DFT results

[r²SCAN] Mn₃Sc₃SiP₂ (space group No. 189): ρ = 4.66 g cm⁻³, energy relative to competing phases = -15 meV per atom, cohesive energy Ec = 4.68 eV/atom, density of states at the Fermi energy = 0.44 per eV per atom
[r²SCAN] Ga₂Fe₆C (space group No. 225): ρ = 7.74 g cm⁻³, cohesive energy Ec = 4.56 eV/atom, density of states at the Fermi energy = 0.611 per eV per atom
[r2SCAN+rVV10] PdAgKF₆ (space group No. 149): ρ = 4.08 g cm⁻³, energy relative to competing phases = 54 meV per atom, cohesive energy Ec = 3.39 eV/atom
[r²SCAN] Ti₂ThN₄ (space group No. 62): ρ = 6.64 g cm⁻³, energy relative to competing phases = 45 meV per atom, cohesive energy Ec = 6.63 eV/atom
[r2SCAN+rVV10] RePO₄F (space group No. 2): ρ = 5.72 g cm⁻³, energy relative to competing phases = 64 meV per atom, cohesive energy Ec = 5.46 eV/atom
[GGA-PBE] B₃AsO₆ (space group No. 5): ρ = 0.92 g cm⁻³, cohesive energy Ec = 6.13 eV/atom
[r2SCAN+rVV10] AuCdRbSe₂ (space group No. 67): ρ = 6.43 g cm⁻³, energy relative to competing phases = -2 meV per atom, cohesive energy Ec = 3.07 eV/atom
[r2SCAN+rVV10] CaZn2Bi2 (space group P-3m1): ρ = 7.27 g cm⁻³, energy relative to competing phases = 57 meV per atom, cohesive energy Ec = 2.49 eV/atom, density of states at the Fermi energy = 0.04 per eV per atom
[r2SCAN+rVV10] VTl₂RbO₄ (space group No. 11): ρ = 6.54 g cm⁻³, cohesive energy Ec = 4.66 eV/atom
[r²SCAN] RuCrBa₂O₆ (space group No. 164): ρ = 6.14 g cm⁻³, energy relative to competing phases = 45 meV per atom, cohesive energy Ec = 5.46 eV/atom
[r2SCAN+rVV10] BeLiN (space group No. 62): ρ = 1.93 g cm⁻³, energy relative to competing phases = 38 meV per atom, cohesive energy Ec = 4.42 eV/atom
[r²SCAN] GaIn₆Ce (space group No. 225): ρ = 7.30 g cm⁻³, cohesive energy Ec = 2.85 eV/atom, density of states at the Fermi energy = 0.67 per eV per atom